DFT results

According to DFT-LDA, the (001) facet of pyrite PdSe2 (9.2 Å thick film) has a mean density of states in a window of roughly ±0.2 eV centred on E_F of 0.408 states/eV per atom.

According to RPBE, a neutral selenium vacancy in ordered CdSe0.75S0.25 (P-43m) (32-atom host supercell, chemical potentials taken from the elemental phases) (remark: doubtful: it includes the strain energy of another functional's geometry) has an E_form of 2.78 eV.